With HSE06 on r²SCAN geometries, we obtain for an O atom (bonded to 2 Ga and 1 Zn; 3.19 Å from the defect) at an O vacancy with one H 2.9 Å away (charge -1; as H on metal; the missing O was bonded to 3 Ga; the metals nearest to the vacant site are Ga at 1.5 Å, Ga at 1.6 Å, Ga at 2.1 Å, Ga at 3.1 Å and Ga at 3.5 Å) in amorphous Ga-Zn oxide (Ga:Zn = 5:1) (remark: such values missed their lab check; a learned potential made the glass; metals trap two of the electrons) a ¹⁷O C_Q of 4.85 MHz.